Simulation summary

Si5C3Ge2 (C2), (100)-oriented surface, 15.3 Å thick film by HSE06@PBE => EA 4.07 eV
ordered Cd0.5Zn0.5S0.75Te0.25 (P3m1), (11-20)-oriented surface, 4.0 Å thick film by PBEsol+D3 => EA 3.20 eV